Computed values

When the etch step XeF2(g) → 2 F (each on 1 Si) + Xe (near the surface, with no covalent bond to it) (XeF2 breaking its Xe-F bond) on clean Si(100)-p(2×2) surface with buckled dimers (1.18 nm² cell) is calculated with r²SCAN+rVV10 (remark: not checked against measurements; no saddle was found), the Ea from the start of the path is 0.00 eV. We ran HSE06-D3(BJ)//r²SCAN+rVV10 with a CCSD(T) cluster correction on the reaction O-MoCl4* + Si2H6 → O-MoHCl3* + SiH2(SiH3)Cl (ligand swap with a co-reactant; following O-H* + MoCl5 → O-MoCl4* + HCl; the grafted Mo is bonded to one O of the surface) on α-cristobalite SiO2(101) with 4.9 single silanols per nm² (1.63 nm² cell) (remark: not checked against measurements) and found that its Ea from the adsorbed state is 0.70 eV, its transition-state energy relative to the separated reactants is 0.32 eV, its energy barrier of the reverse surface reaction, from adsorbed products is 1.05 eV and its overall activation energy, largest rise from any state to a later one, with desorption included is 0.70 eV.